## Ni_ad on Al/Ni-terminated NiAl(211) (CsCl prototype), bulk-truncated surface
r²SCAN results
remark: this method missed its lab check on pure metals' adatoms; its lowest form is Ni on Al's site plus Al adatom; uses lower magnetic states in which it wasn't relaxed
saddle-point energy for migration across [011̄] relative to the path's lowest metastable state: 0.48 eV

## Al₃Pd₂ [P3̄m1, No. 164], complex of one Pd atom on an Al site and one Al vacancy
r²SCAN results
remark: this method missed its lab check on diffusion in compounds; its lowest form is 2 × Al vacancy plus Pd interstitial; a lower path may exist
migration barrier along the c axis relative to the lowest metastable state on the path: 1.09 eV
transition-state energy for migration along the c axis, referenced to the unreconstructed defect: 0.91 eV